First-principles data

Calculations on a neutral nitrogen monovacancy (VN) in tetragonal La₃Mo₂N₆ in I4/mmm, #139 (N-rich) with DFT (r2SCAN) yield an E_form of 1.7 eV.
With r2SCAN+rVV10, we obtain for a (0 0 1)-oriented surface of orthorhombic NaGaCl₄ in P2₁2₁2₁, #19 a specific surface energy of 0.1 J/m2.
Calculations on the (110) surface of Ca4Ag3Zn in Pmm2 with DFT (r2SCAN) yield a specific surface energy of 0.7 J/m2.
Calculations on hexagonal SrCuSb in P6₃/mmc, #194 with DFT (r2SCAN) yield a ΔE_ads(H₂O) at the r²SCAN level of -1.00 eV, a ΔE_ads(NH₃) at the r²SCAN level of -0.83 eV and an E_ads(H₂O) − E_ads(NH₃) (r2SCAN) of -0.168 eV.
With DFT (r2SCAN), we obtain for a (1 0 0)-oriented surface of chalcopyrite MgSnP₂ a specific surface energy of 0.9 J/m2.
With DFT (r2SCAN), we obtain for Zr3Mn8Zn in P3m1 a cell volume per atom of 16 A^3/atom.
With DFT (r2SCAN), we obtain for orthorhombic BaCdSe₂ in Pnma, #62 an ε_elec from r2SCAN of 6.22.
Calculations on Ba3Ir2O7 in I4/mmm with DFT (r2SCAN) (remark: the magnetic order is undecided) yield a largest local moment of 0.23 μ_B, a saturation magnetisation μ_0M_s of 0.00 T, a magnitude of the spin polarisation of the Fermi-level density of states of 0.00 % and an energy of the lowest non-ferromagnetic order relative to the ferromagnetic state of -3 meV per magnetic atom.
With DFT (r2SCAN), we obtain for a (112̄2)-oriented surface of hexagonal Zr₂Co₃Ga in P6₃/mmc, #194 a work function φ of 4.1 eV.
With a learned potential, on slabs that it relaxed and DFT didn't, we obtain for α-quartz BeF₂ in P3₁21, #152 a ⟨γ⟩_Wulff (MLIP-relaxed slabs, not DFT-relaxed) of 0.87 J/m2, a relative area of the predominant {hkl} family on the equilibrium crystal shape (ECS), from MLIP-optimized slabs without DFT reoptimization of 25 %, an equilibrium morphology flatness from MLFF-optimised slabs without DFT re-optimisation of 1, an elongation of the equilibrium crystal shape from slabs relaxed with a machine-learned potential rather than DFT of 1.03 and a Wulff shape sphericity (MLIP-relaxed slabs, no DFT relaxation) of 0.973.
With DFT (r2SCAN), we obtain for a (101̄4)-oriented surface of rhombohedral TiMoC₂ in R3̄m, #166 a specific surface energy of 1.4 J/m2.
With hybrid DFT (HSE06), we obtain for tetragonal Cu₂BeGeS₄ in I4̄, #82 a heat of formation of -0.6 eV/atom.
Calculations on Hf2ZrN in P63/mmc with DFT (r2SCAN) yield a net spin moment of 0.0 μ_B/atom.
Experimentally, AlP (F-43m) has a density of 2.4 g/cm³ (cubic, 300 K). With DFT (r2SCAN), we obtain for zinc-blende AlP a crystal density of 2.35 g/cm3 and a decomposition energy ΔEd (compound minus competing phases) of -598 meV/atom.
Calculations on orthorhombic ordered BaGa₀.₅Al₀.₅ in Cmcm, #63 with DFT (r2SCAN) yield a crystal density of 4.90 g/cm3, a decomposition energy ΔEd (compound minus competing phases) of 39 meV/atom, a cohesion energy of 2.97 eV/atom and a Fermi-level density of states of 0.84 per eV per atom.
With DFT (r2SCAN), we obtain for Ca2MnO4 in I41/acd a calculated lowest direct bandgap of 1.49 eV.
With DFT (r2SCAN), we obtain for monoclinic Lu₇Y₈VO₁₆(O₂)₈ in Cm, #8 a crystal density of 7.02 g/cm3, a decomposition energy ΔEd (compound minus competing phases) of 110 meV/atom and a cohesion energy of 6.43 eV/atom.
With DFT (r2SCAN), we obtain for a (1 1 0)-oriented surface of monoclinic Ba₂W₂N₅ in C2/m, #12 a specific surface energy of 0.8 J/m2.
In the lab, CaAl2O4 (P21/c) shows a density of 2.98 g/cm³ (printed as relative density). Calculations on CaAl2O4 in Fd-3m with r2SCAN+rVV10 yield a crystal density of 3.51 g/cm3 and a cohesion energy of 6.24 eV/atom.
Calculations on orthorhombic Fe₃Ir₁₃ in Amm2, #38 with DFT (r2SCAN) yield a modulus of rigidity (G) of 182 GPa and a tensile modulus of 459 GPa.
With r2SCAN+rVV10, we obtain for rhombohedral Ir₃AsSe₇ in R3, #146 a bulk modulus B of 111 GPa.
Calculations on tetragonal Gd₅Ni₂Bi in I4/mcm, #140 with DFT (r2SCAN) yield a modulus of rigidity (G) of 16 GPa and a tensile modulus of 44 GPa.
With DFT (r2SCAN), we obtain for rhombohedral LaNi₂Si in R3̄m, #166 a crystal density of 6.81 g/cm3, a decomposition energy ΔEd (compound minus competing phases) of -14 meV/atom, a cohesion energy of 5.13 eV/atom and a Fermi-level density of states of 0.56 per eV per atom.
With DFT (r2SCAN), we obtain for a (112̄0)-oriented surface of hexagonal WAl₅ in P6₃22, #182 a specific surface energy of 1.6 J/m2.